crystal, theory, remark, result
TaTiBaOx glass (Ta:Ti:Ba = 71:23:6), r²SCAN with HSE06's shift, a learned potential made the glass, calculated band gap energy by the Tauc method 4.471 eV; n(633 nm) 2.103
HfZrNbSiOx glass (Hf:Zr:Nb:Si = 51:23:18:8), r²SCAN with HSE06's shift, a learned potential made the glass, calculated band gap energy by the Tauc method 4.552 eV; n(633 nm) 2.101
"Ge–As–Te glass (26 at.% Ge, 30 at.% As and 44 at.% Te)", r²SCAN with HSE06's shift, "a learned potential made the glass; this method failed a lab check: Tauc gap, between like materials", calculated band gap energy by the Tauc method 0.566 eV
"Sn–Ge–Sb–Se glass (5 at.% Sn, 22 at.% Ge, 14 at.% Sb and 59 at.% Se)", r²SCAN with HSE06's shift, "a learned potential made the glass; this method failed a lab check: Tauc gap, between like materials", calculated band gap energy by the Tauc method 1.347 eV
Si–Te glass (27 at.% Si and 73 at.% Te), r²SCAN with HSE06's shift, "a learned potential made the glass; this method failed a lab check: Tauc gap, between like materials", calculated band gap energy by the Tauc method 1.075 eV
amorphous Ti74Al26 oxide, r²SCAN with HSE06's shift, a learned potential made the glass, calculated band gap energy by the Tauc method 4.021 eV; n(633 nm) 2.255
AsSbTe glass (atomic ratio As:Sb:Te = 30:20:50), r²SCAN with HSE06's shift, "a learned potential made the glass; this method failed a lab check: Tauc gap, between like materials", calculated band gap energy by the Tauc method 0.589 eV
SnAlOx glass (Sn:Al = 72:28), r²SCAN with HSE06's shift, a learned potential made the glass, calculated band gap energy by the Tauc method 2.681 eV; n(633 nm) 1.979
HfZrSiTaOx glass (Hf:Zr:Si:Ta = 51:24:14:11), r²SCAN with HSE06's shift, a learned potential made the glass, calculated band gap energy by the Tauc method 5.256 eV; n(633 nm) 2.038
TaHfAlZrOx glass (Ta:Hf:Al:Zr = 56:17:15:12), r²SCAN with HSE06's shift, a learned potential made the glass, calculated band gap energy by the Tauc method 4.844 eV; n(633 nm) 2.048
SnInGeSiOx glass (Sn:In:Ge:Si = 68:15:12:5), r²SCAN with HSE06's shift, a learned potential made the glass, calculated band gap energy by the Tauc method 2.489 eV; n(633 nm) 2.028
"Ge–Si–Se glass (32 at.% Ge, 33 at.% Si and 35 at.% Se)", r²SCAN with HSE06's shift, "a learned potential made the glass; this method failed a lab check: Tauc gap, between like materials", calculated band gap energy by the Tauc method 0.964 eV
"Si-Al-B-O-N glass (cation ratio Si:Al:B = 75:16:9, N/(N+O) = 0.55)", r²SCAN with HSE06's shift, a learned potential made the glass, calculated band gap energy by the Tauc method 4.987 eV; n(633 nm) 1.793
TiGaGeSiOx glass (Ti:Ga:Ge:Si = 30:29:21:20), r²SCAN with HSE06's shift, a learned potential made the glass, calculated band gap energy by the Tauc method 4.606 eV; n(633 nm) 1.852
"Ge–Te–Se glass (47 at.% Ge, 25 at.% Te and 28 at.% Se)", r²SCAN with HSE06's shift, "a learned potential made the glass; this method failed a lab check: Tauc gap, between like materials", calculated band gap energy by the Tauc method 0.534 eV
TiWNbZnOx glass (Ti:W:Nb:Zn = 41:24:19:16), r²SCAN with HSE06's shift, a learned potential made the glass, calculated band gap energy by the Tauc method 3.998 eV; n(633 nm) 2.191